Calculated properties

We ran r2SCAN meta-GGA on Nb5Al2C3 (#166) and found that its root-mean-square Fermi velocity is 4.43 10⁵ m/s, its plasma frequency along a is 3.94 eV, its plasma frequency along b is 3.94 eV and its plasma frequency along c is 1.27 eV. When Ba3CuZn3 (C2/m) is calculated with r2SCAN meta-GGA, the width of the hyperbolic range of photon energy is 0.00 eV, the chroma C* is 10, the lightness L* is 81.5, the redness a* is -1, the yellowness b* is 10 and the least plasma energy over polarisations is 1.88 eV. In experiments on Ga2.5As1.5Se1.5 (alloy, sphalerite, F-43m), the band gap is 1.6 eV (conductivity and Hall vs temperature). We ran HSE06 with spin-orbit coupling on Ga5As3Se3 (#25) and found that its calculated band gap is 1.45 eV. When a HfWSi(0 0 1) slab (#62) is calculated with r2SCAN+rVV10, the work function is 4.44 eV. When Y4NiAg (#216) is calculated with r2SCAN meta-GGA, the spin polarisation of the current, negative for the minority spin is 0.00 %, the lowest plasma frequency of any direction is 1.00 eV, the highest plasma frequency of any direction is 1.00 eV, the resistivity times mean free path is 57.4 10⁻¹⁶ Ω m², the resistivity times mean free path, along the best axis is 57.4 10⁻¹⁶ Ω m² and the resistivity times mean free path, along the worst axis is 57.4 10⁻¹⁶ Ω m². We ran r2SCAN meta-GGA on the (21-34) surface of In3VO6 (R-3) and found that its surface energy is 1.07 J/m². We ran AMSET without the carriers' screening of phonons (r2SCAN's bands fitted to HSE06's, with spin-orbit coupling) on AgZnGaSe3 (Cm) and found that its mobility with 10¹⁹ holes per cm³ at 600 K by AMSET is 12 cm²/(V s). When ScVO2(SeO3)2 (#14) is calculated with HSE06 hybrid DFT, the calculated band gap is 4.07 eV. When full-Heusler Co2TiGa is calculated with r2SCAN meta-GGA, the density is 7.94 g/cm³, the energy above competing phases is -77 meV/atom, the cohesive energy is 4.75 eV/atom and the states at Fermi level is 0.26 per eV per atom. We ran Boltzmann equation in PBEsol on AgZnGaTe3 (#20) (temperature: 300) and found that its mean lattice thermal conductivity at 300 K by the Boltzmann equation in PBEsol is 3.62 W/(m K), its lattice thermal conductivity in its worst direction at 300 K by the Boltzmann equation in PBEsol is 3.11 W/(m K), its ratio of the best direction's lattice thermal conductivity to the worst's at 300 K by the Boltzmann equation in PBEsol is 1.27, its mean width of the phonons, as a share of their frequency, at 300 K by the Boltzmann equation in PBEsol is 1.91 % and its share of the lattice thermal conductivity that is tunnelling between modes at 300 K by the Boltzmann equation in PBEsol is 3.24 %. We ran r2SCAN+rVV10 on the (100) surface of K3Cu8Te2S4 (C2/m) and found that its surface energy is 0.34 J/m². We ran r2SCAN, intrinsic part, bands filled at 300 K on BaLa8Ir5 (#12) (remark: without its moments) and found that its spin Hall conductivity in r2SCAN with the spin along its own flow is 241 ħ/e S/cm and its spin Hall conductivity in r2SCAN is 361 ħ/e S/cm. We ran r2SCAN+U on CoFe3(PO4)4 (#6) and found that its volume is 11.4 Å³ per atom. When GdNiAl (P-62m) is calculated with r2SCAN meta-GGA (remark: the magnetic order is undecided), the largest atomic moment is 7.11 μB, the magnetisation is 1.56 T, the size of the spin polarisation at Fermi level is 5 % and the lead of parallel spins over the best other order is 0.0 meV per magnetic atom. When Ba2Bi3 (#71) is calculated with DFT (PBEsol), the phonon-limited resistivity at 300 K along the best direction is 39.80 μΩ cm, the ratio of the highest to the lowest resistivity by direction is 12.07, the phonon-limited resistivity at 77 K by Ziman's formula is 19.51 μΩ cm, the rise of the phonon-limited resistivity with temperature at 300 K is 0.337 % per K, the Drude lifetime of the electrons at 300 K is 4.5 fs and the plasma energy in PBEsol is 3.65 eV. We ran r2SCAN, from the Fermi surface on Ti2InN MAX phase and found that its mean plasma frequency is 3.33 eV. When SiTe2 (#15) (temperature: 600, bands: hse06, carriers: electrons, doping: 19) is calculated with r2SCAN's bands fitted to HSE06's (with spin-orbit coupling), the band gap of the bands used, in HSE06 with spin-orbit coupling is 1.08 eV. We ran r2SCAN meta-GGA on Zr2TiC3 (#71) and found that its shear modulus is 171 GPa and its Young's modulus is 412 GPa. We ran r2SCAN meta-GGA on ZnHfN2 (#156) and found that its lattice thermal conductivity along a at 300 K by the Boltzmann equation in r2SCAN is 9.47 W/(m K), its lattice thermal conductivity along b at 300 K by the Boltzmann equation in r2SCAN is 9.47 W/(m K), its lattice thermal conductivity along c at 300 K by the Boltzmann equation in r2SCAN is 7.00 W/(m K), its free path beyond which half of the heat is carried at 300 K by the Boltzmann equation in r2SCAN is 33.3 nm, its mean lattice thermal conductivity with one isotope of each element at 300 K by the Boltzmann equation in r2SCAN is 8.75 W/(m K) and its share of the heat-carrying phonons' scattering that is by four-phonon collisions at 300 K by the Boltzmann equation in r2SCAN is 9.0 %. In experiments on LuTaO4 (phase not stated), the density is 9.75 g/cm³. When M'-LuTaO4 (#13) is calculated with r2SCAN meta-GGA, the density is 9.74 g/cm³, the energy above competing phases is -63 meV/atom and the cohesive energy is 7.43 eV/atom. When Y2Ti3O9 (Pna21) is calculated with HSE06 hybrid DFT, the calculated band gap is 3.92 eV. When Cd4Se3S (Pmn21) is calculated with AMSET without the carriers' screening of phonons (r2SCAN's bands fitted to HSE06's, with spin-orbit coupling), the mobility of holes at 600 K by AMSET is 7 cm²/(V s), the peak power factor with holes at 600 K by AMSET is 6.2 μW/(cm K²), the Seebeck coefficient with 10¹⁹ holes per cm³ at 600 K by AMSET is 420 μV/K, the peak figure of merit with holes at 600 K for an assumed lattice is 0.29, the mobility of holes at 600 K by AMSET along the second-best axis is 7 cm²/(V s) and the rate at which polar phonons scatter holes in the pure crystal at 600 K is 217.5 per ps. When Zr3ZnN (#63) is calculated with r2SCAN+rVV10, the calculated band gap is 0.00 eV. When VO (Pmmn) is calculated with r2SCAN+U, the calculated Kane energy of the transition across the least direct gap is 0.00 eV, the calculated height of the onset of absorption above the band gap is 0.58 eV, the birefringence at 589 nm is 0.148 and the refractive index at 589 nm is 2.56.